First-principles data

According to SevenNet-l3i5+D3(BJ) (machine-learned potential), CGaLuO (R-3m, rhombohedral) has an elastic constant C44 of 80.07 GPa, a Poisson's ratio (Hill average) of 0.270, a longitudinal speed of sound in a polycrystal of 5.502 km/s, a transverse speed of sound in a polycrystal of 3.089 km/s and an elastic Debye temperature of 437.0 K.

At the SevenNet-l3i5 (machine-learned potential) level, HgMnPd (P4/nmm, tetragonal) (remark: not the ground state; doubtful: it relaxed to a cell whose proportions differ from the given one's by over 8%) shows an elastic constant C44 of 25.79 GPa, a Poisson's ratio (Hill average) of 0.399, a longitudinal speed of sound in a polycrystal of 4.359 km/s, a transverse speed of sound in a polycrystal of 1.787 km/s and an elastic Debye temperature of 237.4 K.

According to PET-OMAD-S (machine-learned potential), rhombohedral BaO3Ti (R3m, rhombohedral) has an elastic constant C44 of 40.22 GPa, a Poisson's ratio (Hill average) of 0.297, a longitudinal speed of sound in a polycrystal of 5.541 km/s, a transverse speed of sound in a polycrystal of 2.977 km/s and an elastic Debye temperature of 423.3 K. Measurements on BaO3Ti (P4mm) find a longitudinal speed of sound of 5.5 km/s (sample density 5.6 g/cm3) and a transverse speed of sound of 3.16 km/s (ceramic, poled, 90° cut to poling axis). Measurements on BaO3Ti (tetragonal, P4mm) find a Poisson's ratio of 0.332 (polycrystal, 293 K, isotropic average from single-crystal data).

At the PET-OMAD-S (machine-learned potential) level, AlAsC2Zr4 (P-6m2, hexagonal) shows an elastic constant C44 of 103.4 GPa, a Poisson's ratio (Hill average) of 0.241, a longitudinal speed of sound in a polycrystal of 6.274 km/s, a transverse speed of sound in a polycrystal of 3.665 km/s and an elastic Debye temperature of 475.6 K.

At the MACE-MPA-0 (machine-learned potential) level, Ag5AsY (P4/mmm, tetragonal) shows an elastic constant C44 of 9.94 GPa, a Poisson's ratio (Hill average) of 0.423, a longitudinal speed of sound in a polycrystal of 3.097 km/s, a transverse speed of sound in a polycrystal of 1.134 km/s and an elastic Debye temperature of 139.2 K.

According to MACE-MPA-0 (machine-learned potential), AsCsNa2 (R3m, rhombohedral) has an elastic constant C44 of 3.43 GPa and a Poisson's ratio (Hill average) of 0.235.

At the PET-MAD-S 1.6 (machine-learned potential) level, SrLaSi4 (I-4m2) shows an elastic constant C44 of 44.07 GPa, a Poisson's ratio (Hill average) of 0.235, a longitudinal speed of sound in a polycrystal of 5.151 km/s, a transverse speed of sound in a polycrystal of 3.031 km/s and an elastic Debye temperature of 356.2 K.

At the MACE-MPA-0 (machine-learned potential) level, Al5Ir4W (P4/mmm, tetragonal) shows an elastic constant C44 of 124.0 GPa, a Poisson's ratio (Hill average) of 0.334, a longitudinal speed of sound in a polycrystal of 5.329 km/s, a transverse speed of sound in a polycrystal of 2.658 km/s and an elastic Debye temperature of 370.2 K.

At the PET-OMat-S (machine-learned potential) level, BeCu2 (I4/mmm, tetragonal) shows an elastic constant C44 of 104.7 GPa, a Poisson's ratio (Hill average) of 0.324, a longitudinal speed of sound in a polycrystal of 5.505 km/s, a transverse speed of sound in a polycrystal of 2.810 km/s and an elastic Debye temperature of 429.9 K.

According to PET-MAD-S 1.6 (machine-learned potential), Ga2GeS (I-42d, tetragonal) has an elastic constant C44 of 39.72 GPa, a Poisson's ratio (Hill average) of 0.285, a longitudinal speed of sound in a polycrystal of 4.751 km/s, a transverse speed of sound in a polycrystal of 2.605 km/s and an elastic Debye temperature of 308.0 K.

According to PBEsol, AsMgSbSn (R3m, rhombohedral) has an elastic constant C44 of 10.48 GPa, a Poisson's ratio (Hill average) of 0.321, a longitudinal speed of sound in a polycrystal of 3.625 km/s, a transverse speed of sound in a polycrystal of 1.860 km/s and an elastic Debye temperature of 198.6 K.

According to PBEsol, As4BeCdSn2 (I-4, tetragonal) has an elastic constant C44 of 40.90 GPa, a Poisson's ratio (Hill average) of 0.279, a longitudinal speed of sound in a polycrystal of 4.298 km/s, a transverse speed of sound in a polycrystal of 2.378 km/s and an elastic Debye temperature of 270.7 K.

At the SevenNet-0 (machine-learned potential) level, TiCu2Al (P63/mmc) shows an elastic constant C44 of 23.64 GPa, a Poisson's ratio (Hill average) of 0.390, a longitudinal speed of sound in a polycrystal of 5.242 km/s, a transverse speed of sound in a polycrystal of 2.228 km/s and an elastic Debye temperature of 309.0 K.

At the PET-OMat-S (machine-learned potential) level, ordered Mo0.5W1.5Ta (P-3m1, trigonal) shows an elastic constant C44 of 98.79 GPa, a Poisson's ratio (Hill average) of 0.338, a longitudinal speed of sound in a polycrystal of 4.742 km/s, a transverse speed of sound in a polycrystal of 2.348 km/s and an elastic Debye temperature of 307.1 K.

According to PBEsol, ordered Zn0.25Hg0.75Se (I-42m, tetragonal) has an elastic constant C44 of 25.15 GPa, a Poisson's ratio (Hill average) of 0.358, a longitudinal speed of sound in a polycrystal of 3.203 km/s, a transverse speed of sound in a polycrystal of 1.507 km/s and an elastic Debye temperature of 168.2 K.

According to HSE06, Sr3Ag2Zn2P4 (P-3m1) has an elastic constant C44 of 36.29 GPa, a Poisson's ratio (Hill average) of 0.234, a longitudinal speed of sound in a polycrystal of 4.854 km/s, a transverse speed of sound in a polycrystal of 2.862 km/s and an elastic Debye temperature of 334.8 K.

At the SevenNet-0 (machine-learned potential) level, LuP2Ru2 (I4/mmm, tetragonal) shows an elastic constant C44 of 12.01 GPa, a Poisson's ratio (Hill average) of 0.411, a longitudinal speed of sound in a polycrystal of 4.511 km/s, a transverse speed of sound in a polycrystal of 1.757 km/s and an elastic Debye temperature of 238.3 K.

According to PBEsol, CuInMgPt (F-43m, cubic) has an elastic constant C44 of 72.00 GPa and a Poisson's ratio (Hill average) of 0.388.

At the PET-OMat-S (machine-learned potential) level, Mg2STe6Zn5 (R3m, rhombohedral) shows an elastic constant C44 of 15.58 GPa, a Poisson's ratio (Hill average) of 0.312, a longitudinal speed of sound in a polycrystal of 3.664 km/s, a transverse speed of sound in a polycrystal of 1.916 km/s and an elastic Debye temperature of 206.6 K.

At the MACE-MPA-0 (machine-learned potential) level, Sb2TiV5 (P-4m2, tetragonal) shows an elastic constant C44 of 49.77 GPa, a Poisson's ratio (Hill average) of 0.314, a longitudinal speed of sound in a polycrystal of 5.742 km/s, a transverse speed of sound in a polycrystal of 2.992 km/s and an elastic Debye temperature of 399.4 K.

At the PBEsol level, LaAuO (P4/nmm) shows an elastic constant C44 of 7.92 GPa and a Poisson's ratio (Hill average) of 0.386.

According to PET-OMat-S (machine-learned potential), AgBaGaPd (R3m, rhombohedral) has an elastic constant C44 of 12.90 GPa, a Poisson's ratio (Hill average) of 0.349, a longitudinal speed of sound in a polycrystal of 3.189 km/s, a transverse speed of sound in a polycrystal of 1.537 km/s and an elastic Debye temperature of 174.0 K.

According to PBEsol, Hg2Zn4SeTe5 (P3m1) has an elastic constant C44 of 17.37 GPa, a Poisson's ratio (Hill average) of 0.323, a longitudinal speed of sound in a polycrystal of 3.343 km/s, a transverse speed of sound in a polycrystal of 1.711 km/s and an elastic Debye temperature of 185.6 K.

At the PET-OMAD-S (machine-learned potential) level, Al3Cu2Sr (P6/mmm, hexagonal) shows an elastic constant C44 of 57.61 GPa, a Poisson's ratio (Hill average) of 0.231, a longitudinal speed of sound in a polycrystal of 5.545 km/s, a transverse speed of sound in a polycrystal of 3.279 km/s and an elastic Debye temperature of 415.5 K.

According to SevenNet-l3i5 (machine-learned potential), AgNi6Sb (P-6m2, hexagonal) has an elastic constant C44 of 51.35 GPa, a Poisson's ratio (Hill average) of 0.363, a longitudinal speed of sound in a polycrystal of 5.125 km/s, a transverse speed of sound in a polycrystal of 2.378 km/s and an elastic Debye temperature of 341.9 K.

According to MACE-MPA-0 (machine-learned potential), N6NbV2Zr3 (P3m1, trigonal) has an elastic constant C44 of 123.0 GPa, a Poisson's ratio (Hill average) of 0.314, a longitudinal speed of sound in a polycrystal of 7.328 km/s, a transverse speed of sound in a polycrystal of 3.817 km/s and an elastic Debye temperature of 574.0 K.

At the PET-OMat-S (machine-learned potential) level, WRuPtNi (I-4m2) shows an elastic constant C44 of 149.3 GPa, a Poisson's ratio (Hill average) of 0.302, a longitudinal speed of sound in a polycrystal of 5.266 km/s, a transverse speed of sound in a polycrystal of 2.805 km/s and an elastic Debye temperature of 386.9 K.

According to SevenNet-0 (machine-learned potential), BaInSr2 (P4mm, tetragonal) has an elastic constant C44 of 8.73 GPa, a Poisson's ratio (Hill average) of 0.310, a longitudinal speed of sound in a polycrystal of 2.707 km/s, a transverse speed of sound in a polycrystal of 1.420 km/s and an elastic Debye temperature of 131.9 K.

According to PET-MAD-S 1.6 (machine-learned potential), Li2S4SiSr (I-42m, tetragonal) has an elastic constant C44 of 28.09 GPa, a Poisson's ratio (Hill average) of 0.260, a longitudinal speed of sound in a polycrystal of 5.609 km/s, a transverse speed of sound in a polycrystal of 3.195 km/s and an elastic Debye temperature of 386.9 K.

At the PET-OMat-S (machine-learned potential) level, MoNiTi2 (P4/mmm, tetragonal) shows an elastic constant C44 of 24.73 GPa, a Poisson's ratio (Hill average) of 0.383, a longitudinal speed of sound in a polycrystal of 5.461 km/s, a transverse speed of sound in a polycrystal of 2.378 km/s and an elastic Debye temperature of 326.1 K.

According to SevenNet-0 (machine-learned potential), Ag2InLaO4 (P-3m1, trigonal) has an elastic constant C44 of 5.34 GPa and a Poisson's ratio (Hill average) of 0.409.

According to PET-OMat-S (machine-learned potential), CaLaSeTe (R3m, rhombohedral) has an elastic constant C44 of 40.65 GPa, a Poisson's ratio (Hill average) of 0.258, a longitudinal speed of sound in a polycrystal of 4.055 km/s, a transverse speed of sound in a polycrystal of 2.316 km/s and an elastic Debye temperature of 246.1 K.